Task: estimate the PET-MAD-S 1.6 (machine-learned potential) result for the (11-20) surface of GaAlN2 [P3m1] (4.8 Å film).
Answer: surface energy γ 2.25 J/m^2